First-principles data

Ge1 Hf1 O8 Ti2 in Imm2, orthorhombic by BEEF-vdW => cell volume per atom 11.1 Å3/atom
Al4 Ga2 N3 P3 in Cm, monoclinic by rVV10 => highest Γ-point phonon frequency of the simulation cell 634.7 cm^-1, energy of mixing ΔE_mix (reference states: Al2NP and Ga2NP, both in space group R3m) -4.591 meV per atom
SrAu3 in R-3m by PET-OMat-S (machine-learned potential) => enthalpy of formation -0.56 eV atom⁻¹
In2 Rh1 Sc3 in P4/mmm, tetragonal by HISS => cell volume per atom 20.4 Å3/atom
beta-mercuric iodide, P = 0.5 GPa by r2SCAN+rVV10 => calculated direct gap Eg,dir 2.455 eV; vs experiment: HgI2 (red tetragonal, P42/nmc) at ambient pressure: band gap = 2.1 eV (300 K)
ordered Al0.75Ga0.25Se2 in P1, triclinic by rVV10 => hole eff. mass (directional harmonic avg.) 2.006 m0, Hill shear modulus 12.04 GPa, Young's modulus (Voigt–Reuss–Hill average) 30.71 GPa, highest Γ-point phonon frequency of the simulation cell 418.7 cm^-1, energy of mixing ΔE_mix (reference states: GaSe2 and AlSe2, both in space group P-1) 1.099 meV per atom, VRH Poisson's ratio 0.276
Sr4ZnIn in P4/mmm by PET-MAD-S 1.6 (machine-learned potential) => frequency of the lowest Γ-point optical mode (negative values denote imaginary frequencies) 32.25 cm^-1
Ge4 Ta3 Te4 Zr1 in I4mm, tetragonal by r2SCAN+D3(BJ) => near-Fermi-level density of states (DOS, window half-width ≈ 0.4 eV) 0.389 states/eV per atom, highest Γ-point phonon frequency of the simulation cell 285.0 cm^-1
fluorine in R-3m, rhombohedral, P = 2 GPa by DFT-LDA => frequency of the lowest Γ-point optical mode (negative values denote imaginary frequencies) 26.90 cm^-1
TiNbGe2Si2 in F222 by AM05 => near-Fermi-level density of states (DOS, window half-width ≈ 0.2 eV) 0.276 states/eV per atom
Cu1 N1 Zr2 in R3m, rhombohedral by DFT (r2SCAN) => near-Fermi-level density of states (DOS, window half-width ≈ 0.2 eV) 0.427 states/eV per atom, average Fermi velocity 3.058 10⁵ m/s, Drude ħω_p (rms average over x, y and z) 2.836 eV, bare in-plane plasma frequency ωp,ab 3.061 eV, free-carrier plasma energy in the c direction 2.324 eV, product of resistivity and electron mean free path, averaged over directions 25.53 10⁻¹⁶ Ω m²
fct CoPt, uniaxial strain ∥ [001]: -1% by SevenNet-l3i5 (machine-learned potential) => frequency of the lowest Γ-point optical mode (negative values denote imaginary frequencies) 137.1 cm^-1
C3 Nb3 W1 in R3m, rhombohedral by r2SCAN+SOC => near-Fermi-level density of states (DOS, window half-width ≈ 0.2 eV) 0.349 states/eV per atom
Cu1 In1 Mg1 Sn1 in P3m1, trigonal by r2SCAN+SOC => cell volume per atom 21.9 Å3/atom
Cu2 Hg1 La1 Si1 in I4mm, tetragonal, constrained to the LaZn2HgSi lattice by hybrid DFT (HSE06) => frequency of the lowest Γ-point optical mode (negative values denote imaginary frequencies) 58.89 cm^-1
Ba1 Bi1 I1 Sr1 in R3m, rhombohedral by DFT (PBEsol) => enthalpy of formation -1.37 eV atom⁻¹